[r²SCAN+rVV10] Ba2AuNpS5 (space group Cmc21): electric field gradient (EFG) Vzz at gold nuclei = 23.5 ×10²¹ V/m², EFG asymmetry parameter η at the Au site = 0.91, magnitude of e²qQ/h at the Au site = 310 MHz, highest Au NQR frequency = 175 MHz